RPBE predicts that ZrO2 (P42/nmc) (tetragonal structure, in tension along [110], other stresses relaxed) (remark: past the first instability in r2SCAN) has a σ_true at 35% tensile strain of 72.0 GPa, a σ_true at 37.5% tensile strain of 73.4 GPa, a σ_true at 40% tensile strain of 74.3 GPa, a σ_true at 41.2% tensile strain of 73.5 GPa and a σ_true at 41.9% tensile strain of 73.9 GPa.